transition-state theory on HSE06-D3(BJ)//r2SCAN+rVV10 run on a-HfO₂ with an OH site density of 6.7 sites/nm², HfCl4 adsorbed on a full inhibitor layer of dichlorodimethylsilane (bound by SiMe2Cl2 + H* → SiC2H6Cl* + HCl; 3.3 per nm²), less one molecule per cell,, 1.19 nm² supercell, gas pressure 10 Pa (remark: not checked against measurements; one patch of a glass that a learned potential made; with estimated vibrations) finished: common logarithm of the fraction of sites occupied by the intact molecule at equilibrium at 250 °C, disregarding reactions = -1.3
transition-state theory on rev-vdW-DF2//r2SCAN+rVV10 run on bare Cu(111), RuO4 adsorbed on a full inhibitor layer of butyl(dimethylamino)dimethylsilane (bound by SiMe2(nBu)(NMe2) → SiC8H20N* + ½ H2; 1.3 per nm²), less one molecule per cell,, 1.48 nm² cell, gas at 10 Pa (remark: not checked against measurements; a better pose may have been missed; with estimated vibrations) finished: common logarithm of the fraction of sites occupied by the intact molecule at equilibrium at 250 °C, disregarding reactions = 0.0
transition-state theory on ωB97M-V//r2SCAN+rVV10 run on a-SiO₂ with an OH site density of 4.1 sites/nm², HfCl4 adsorbed on a full inhibitor layer of (dimethylamino)dimethyl(3,3,3-trifluoropropyl)silane (bound by SiMe2(C2H4CF3)(NMe2) + H* → SiC5H10F3* + C2H7N; 2.1 per nm²), less one molecule per cell,, 1.45 nm² supercell, gas pressure 10 Pa (remark: not checked against measurements; one patch of a glass that a learned potential made; the slab has a lower form; with estimated vibrations) finished: common logarithm of the fraction of sites occupied by the intact molecule at equilibrium at 250 °C, disregarding reactions = -3.8
transition-state theory on rev-vdW-DF2//r2SCAN+rVV10 run on TiN(111) with a complete layer of O on the next layer's N sites and H on every third O, carrying the product of O-H* + MoF₆ → O-MoF₅* + HF, H2 adsorbed, 0.93 nm² supercell, gas pressure 10 Pa (remark: not checked against measurements) finished: common logarithm of the fraction of sites occupied by the intact molecule at equilibrium at 250 °C, disregarding reactions = -7.1
transition-state theory on optB88-vdW//r2SCAN+rVV10 run on clean (110) surface of tungsten, MoCl5 adsorbed on a full inhibitor layer of CF3C2H4SH (bound by CF3C2H4SH → C3H4SF3* + ½ H2; 6.1 per nm²), less one molecule per cell,, 1.48 nm² supercell, gas pressure 10 Pa (remark: not checked against measurements; it binds more strongly between the inhibitors; the reference layer relaxed to a lower form; with estimated vibrations) finished: common logarithm of the fraction of sites occupied by the intact molecule at equilibrium at 400 °C, disregarding reactions = -9.0
transition-state theory on optB88-vdW//r2SCAN+rVV10 run on clean (0001) surface of ruthenium, H2O adsorbed on a full inhibitor layer of benzenethiol (bound by PhSH → C6H5S* + ½ H2; 1.9 per nm²), 1.57 nm² supercell, gas pressure 10 Pa (remark: r2SCAN+rVV10 missed its lab check on layers' densities and losses) finished: common logarithm of the fraction of sites occupied by the intact molecule at equilibrium at 250 °C, disregarding reactions = -7.2
transition-state theory on rev-vdW-DF2//r2SCAN+rVV10 run on a-Al₂O₃ with an OH site density of 7.2 sites/nm², MoO2Cl2 adsorbed on a full inhibitor layer of pinacolborane (bound by HBpin + H* → BC6H12O2* + H2; 2.7 per nm²), less one molecule per cell,, 1.11 nm² supercell, gas pressure 10 Pa (remark: not checked against measurements; one patch of a glass that a learned potential made; the slab has a lower form; with estimated vibrations) finished: common logarithm of the fraction of sites occupied by the intact molecule at equilibrium at 400 °C, disregarding reactions = -5.7